[HSE06 on r2SCAN geometries] amorphous InGaZnO4 of low density (4.75 g/cm³), In atom (bonded to 5 O at 2.11 to 2.29 Å), defect-free, quenched sample 1 (remark: such values missed their lab check, which had only other elements; a learned potential made the glass; the sign means little, as η is near 1): ¹¹⁵In quadrupolar coupling constant C_Q = -312 MHz
[HSE06 on r2SCAN geometries] amorphous 2:1:1 indium-gallium-zinc oxide, In atom (with a share of the trapped electrons; neighbours O at 2.18, 2.26, 2.35 and 2.46 Å; nearest metal Zn at 2.60 Å; 4.01 Å from the defect) at interstitial H (charge -1; as a hydroxyl; nearest metals In at 2.5 Å, Zn at 2.5 Å, In at 2.6 Å, In at 2.6 Å and Zn at 2.7 Å) (remark: such values missed their lab check, which had only other elements; a learned potential made the glass; metals trap two of the electrons, and in HSE06 such forms are almost never as stable as charge +1): ¹¹⁵In quadrupolar coupling constant C_Q = -436 MHz, electric field gradient asymmetry parameter = 0.28